First-principles data

Task: estimate the r2SCAN meta-GGA result for CaIrAsO₆ [P3̄1c].
Answer: Bader volume averaged over Ca sites 12.3 Å^3, Bader volume averaged over Ir sites 11.6 Å^3, Bader volume averaged over As sites 6.0 Å^3 and Bader volume averaged over O sites 13.4 Å^3

Task: estimate the r2SCAN+rVV10 result for TlPSeS₂ [Immm].
Answer: Bader volume averaged over Tl sites 29.6 Å^3, Bader volume averaged over P sites 11.6 Å^3, Bader volume averaged over Se sites 27.0 Å^3 and Bader volume averaged over S sites 28.9 Å^3

Task: estimate the r2SCAN meta-GGA result for KN₅ [Pnma].
Answer: Bader volume averaged over K sites 20.5 Å^3 and Bader volume averaged over N sites 14.0 Å^3

Q: What does r2SCAN meta-GGA give for Cr₃N [C222₁]?
A: The Bader volume averaged over Cr sites is 12.2 Å^3 and the Bader volume averaged over N sites is 9.4 Å^3.

Q: What does r2SCAN meta-GGA give for CaMgZnAl [F-43m]?
A: The Bader volume averaged over Ca sites is 13.9 Å^3, the Bader volume averaged over Mg sites is 7.5 Å^3, the Bader volume averaged over Zn sites is 28.3 Å^3 and the Bader volume averaged over Al sites is 34.7 Å^3.

Q: What does r2SCAN meta-GGA give for Ca₄MgGa₂ [R3̄m]?
A: The Bader volume averaged over Ca sites is 17.5 Å^3, the Bader volume averaged over Mg sites is 20.9 Å^3 and the Bader volume averaged over Ga sites is 54.8 Å^3.

Q: What does r2SCAN meta-GGA give for YZn₆Ga₆ [Immm]?
A: The Bader volume averaged over Y sites is 16.6 Å^3, the Bader volume averaged over Zn sites is 14.9 Å^3 and the Bader volume averaged over Ga sites is 18.4 Å^3.

Task: estimate the r2SCAN meta-GGA result for Ag₄In₃Sn₂ [C2/m].
Answer: Bader volume averaged over Ag sites 21.4 Å^3, Bader volume averaged over In sites 23.6 Å^3 and Bader volume averaged over Sn sites 25.8 Å^3

Q: What does r2SCAN meta-GGA give for Ba₂IrO₅ [Pnma]?
A: The Bader volume averaged over Ba sites is 22.5 Å^3, the Bader volume averaged over Ir sites is 10.5 Å^3 and the Bader volume averaged over O sites is 13.0 Å^3.

Task: estimate the r2SCAN meta-GGA result for ZrRh2Zn [P4/mmm].
Answer: Bader volume averaged over Zr sites 12.4 Å^3, Bader volume averaged over Rh sites 18.8 Å^3 and Bader volume averaged over Zn sites 12.0 Å^3

Task: estimate the r2SCAN meta-GGA result for Hf₄SnC₂Te [P6̄m2].
Answer: Bader volume averaged over Hf sites 13.6 Å^3, Bader volume averaged over Sn sites 28.8 Å^3, Bader volume averaged over C sites 14.9 Å^3 and Bader volume averaged over Te sites 27.0 Å^3

Q: What does r2SCAN meta-GGA give for BaPd₃AsP [Cmcm]?
A: The Bader volume averaged over Ba sites is 27.2 Å^3, the Bader volume averaged over Pd sites is 22.2 Å^3, the Bader volume averaged over As sites is 20.9 Å^3 and the Bader volume averaged over P sites is 16.6 Å^3.

Task: estimate the r2SCAN+rVV10 result for Sn2Te5 [C2/m].
Answer: Bader volume averaged over Sn sites 27.4 Å^3 and Bader volume averaged over Te sites 38.1 Å^3

Task: estimate the r2SCAN meta-GGA result for NiZn₃ [P6₃/mmc].
Answer: Bader volume averaged over Ni sites 12.9 Å^3 and Bader volume averaged over Zn sites 12.5 Å^3

Q: What does r2SCAN meta-GGA give for BiInO₃ [Pnma]?
A: The Bader volume averaged over Bi sites is 17.5 Å^3, the Bader volume averaged over In sites is 11.5 Å^3 and the Bader volume averaged over O sites is 13.2 Å^3.

Q: What does r2SCAN meta-GGA give for Zr₄CuN₂ [Cmcm]?
A: The Bader volume averaged over Zr sites is 14.8 Å^3, the Bader volume averaged over Cu sites is 22.1 Å^3 and the Bader volume averaged over N sites is 12.9 Å^3.

Task: estimate the r2SCAN+rVV10 result for Ba2CaPd4Sb3 [P-4m2].
Answer: Bader volume averaged over Ba sites 26.5 Å^3, Bader volume averaged over Ca sites 14.0 Å^3, Bader volume averaged over Pd sites 23.9 Å^3 and Bader volume averaged over Sb sites 27.7 Å^3

Task: estimate the r2SCAN+rVV10 result for Ga₂PaBr₆ [R3̄].
Answer: Bader volume averaged over Ga sites 27.0 Å^3, Bader volume averaged over Pa sites 20.5 Å^3 and Bader volume averaged over Br sites 38.8 Å^3

Task: estimate the r2SCAN meta-GGA result for Ca2Sc3Pt4 [P21/c].
Answer: Bader volume averaged over Ca sites 13.6 Å^3, Bader volume averaged over Sc sites 11.1 Å^3 and Bader volume averaged over Pt sites 31.7 Å^3

Task: estimate the r2SCAN+U result for BaW₃O₉ [Pmma].
Answer: Bader volume averaged over Ba sites 23.2 Å^3, Bader volume averaged over W sites 9.4 Å^3 and Bader volume averaged over O sites 14.2 Å^3

Task: estimate the r2SCAN+U result for NiAlCrO₄ [P4₁22].
Answer: Bader volume averaged over Ni sites 8.3 Å^3, Bader volume averaged over Al sites 3.7 Å^3, Bader volume averaged over Cr sites 7.4 Å^3 and Bader volume averaged over O sites 12.2 Å^3

Q: What does r2SCAN meta-GGA give for Li₅CuF₈ [R3̄m]?
A: The Bader volume averaged over Li sites is 2.9 Å^3, the Bader volume averaged over Cu sites is 6.9 Å^3 and the Bader volume averaged over F sites is 14.3 Å^3.

Task: estimate the r2SCAN+U result for Li₂CoAlO₄ [C2/m].
Answer: Bader volume averaged over Li sites 2.8 Å^3, Bader volume averaged over Co sites 7.1 Å^3, Bader volume averaged over Al sites 3.1 Å^3 and Bader volume averaged over O sites 12.0 Å^3

Q: What does r2SCAN meta-GGA give for La₂Ir₄AuSb₃ [P4̄m2]?
A: The Bader volume averaged over La sites is 21.4 Å^3, the Bader volume averaged over Ir sites is 22.9 Å^3, the Bader volume averaged over Au sites is 20.2 Å^3 and the Bader volume averaged over Sb sites is 19.8 Å^3.

Q: What does r2SCAN meta-GGA give for TiTaMnRu [F4̄3m]?
A: The Bader volume averaged over Ti sites is 9.2 Å^3, the Bader volume averaged over Ta sites is 14.3 Å^3, the Bader volume averaged over Mn sites is 14.1 Å^3 and the Bader volume averaged over Ru sites is 19.8 Å^3.

Task: estimate the r2SCAN meta-GGA result for La3Cu2Ag [P-3m1].
Answer: Bader volume averaged over La sites 24.4 Å^3, Bader volume averaged over Cu sites 25.4 Å^3 and Bader volume averaged over Ag sites 29.0 Å^3

Q: What does r2SCAN+rVV10 give for Ca₃AsP₂ [P6̄2m]?
A: The Bader volume averaged over Ca sites is 14.5 Å^3, the Bader volume averaged over As sites is 36.1 Å^3 and the Bader volume averaged over P sites is 34.1 Å^3.

Task: estimate the r2SCAN meta-GGA result for Nb₅P₄ [I4/m].
Answer: Bader volume averaged over Nb sites 14.3 Å^3 and Bader volume averaged over P sites 22.4 Å^3

Task: estimate the r2SCAN meta-GGA result for YRhGe [P6̄2m].
Answer: Bader volume averaged over Y sites 14.5 Å^3, Bader volume averaged over Rh sites 20.8 Å^3 and Bader volume averaged over Ge sites 20.2 Å^3

Q: What does r2SCAN+U+rVV10 give for GdCrI₆ [C2]?
A: The Bader volume averaged over Gd sites is 18.1 Å^3, the Bader volume averaged over Cr sites is 11.9 Å^3 and the Bader volume averaged over I sites is 46.8 Å^3.

Q: What does r2SCAN meta-GGA give for LaRu2RhB2 [Cmmm]?
A: The Bader volume averaged over La sites is 18.3 Å^3, the Bader volume averaged over Ru sites is 15.5 Å^3, the Bader volume averaged over Rh sites is 15.8 Å^3 and the Bader volume averaged over B sites is 8.1 Å^3.

Task: estimate the r2SCAN meta-GGA result for Li4Cu3O6 [Cm].
Answer: Bader volume averaged over Li sites 3.0 Å^3, Bader volume averaged over Cu sites 11.0 Å^3 and Bader volume averaged over O sites 14.5 Å^3